Within r²SCAN, Ni8Li3ZnGe4 [I4/mmm] is found to have a density of states within about 0.4 eV of the Fermi level of 0.465 states/eV per atom, an elastic constant C11 of 142.9 GPa, an elastic constant C12 of 144.0 GPa, an elastic constant C13 of 82.12 GPa, an elastic constant C33 of 137.8 GPa and an elastic constant C44 of 75.82 GPa. MgCdY6In4 [P4/mmm] was studied in GGA-PBEsol, where its density of states within about 0.4 eV of the Fermi level equals 0.673 states/eV per atom, its shear modulus (Hill average) equals 29.64 GPa, its Young's modulus (Hill average) equals 76.61 GPa, its elastic constant C11 equals 78.46 GPa, its elastic constant C12 equals 50.91 GPa and its elastic constant C13 equals 54.36 GPa. Y8Te3 [R-3m] (under 8 GPa) was studied in r²SCAN, where its density of states within about 0.4 eV of the Fermi level equals 0.942 states/eV per atom. VWMoPd [P4mm] (ordered, space group P4mm, 29% unlike pairs) was studied in GGA-PBEsol, where its density of states within about 0.4 eV of the Fermi level equals 0.701 states/eV per atom and its energy relative to the I4mm order equals -16.19 meV/atom. Within rMS-RPBEl, Pd3Pt2Ni3 [R3m] (ferromagnetic order) is found to have a density of states within about 0.4 eV of the Fermi level of 0.838 states/eV per atom, a spin polarisation near the Fermi level of -29.10 % and a largest spin moment on one atom of 1.016 μB. Hf3TiS4Se4 [P-3m1] was studied in LDA, where its density of states within about 0.4 eV of the Fermi level equals 0.198 states/eV per atom. Within r2SCAN+SOC, Ta8Ru3Zn [P4/mmm] is found to have a density of states within about 0.4 eV of the Fermi level of 0.714 states/eV per atom. α-Ti3AlC2 (biaxially strained by -3% in the (11-20) plane, cell otherwise fixed) was studied in HSE06, where its density of states within about 0.4 eV of the Fermi level equals 0.213 states/eV per atom, its energy relative to the unstrained cell equals 33.37 meV/atom and its mean in-plane stress, positive in tension equals -15.25 GPa. La2PdAuAg4 [P1] was studied in HSE06, where its density of states within about 0.4 eV of the Fermi level equals 0.305 states/eV per atom. Within r²SCAN, LaRuRhPt3 [Imma] is found to have a density of states within about 0.4 eV of the Fermi level of 0.870 states/eV per atom, a shear modulus (Hill average) of 79.74 GPa, a Young's modulus (Hill average) of 210.5 GPa, a Poisson's ratio (Hill average) of 0.320, a longitudinal speed of sound in a polycrystal of 4.609 km/s and a transverse speed of sound in a polycrystal of 2.372 km/s. Nb2MoReSe8 [P3m1] (-2% biaxial strain in the (0001) plane) was studied in MN12-SX, where its density of states within about 0.4 eV of the Fermi level equals 0.405 states/eV per atom. Within r²SCAN, Ti4InO3 [P63/mmc] (on the lattice of Ti4InN3) is found to have a density of states within about 0.4 eV of the Fermi level of 0.574 states/eV per atom, a shear modulus (Hill average) of 82.77 GPa, a Young's modulus (Hill average) of 216.9 GPa, an elastic constant C11 of 267.8 GPa, an elastic constant C12 of 134.0 GPa and an elastic constant C13 of 158.2 GPa. Within GGA-PBEsol, HfZr3STe7 [P3m1] (under 6 GPa) is found to have a density of states within about 0.4 eV of the Fermi level of 0.341 states/eV per atom. Within TM, In3Ga3PSb5 [Pmm2] (biaxially strained by -3.6% in the (001) plane, cell otherwise fixed) is found to have a density of states within about 0.4 eV of the Fermi level of 0.382 states/eV per atom. Within GGA-PBEsol, Mn5S6 [P-31c] (remark: not the ground state) is found to have a density of states within about 0.4 eV of the Fermi level of 0.729 states/eV per atom, a spin polarisation near the Fermi level of -26.93 % and a largest spin moment on one atom of 2.355 μB. AgAuCu4 [C2/m] was studied in GGA-PBEsol, where its density of states within about 0.4 eV of the Fermi level equals 0.283 states/eV per atom.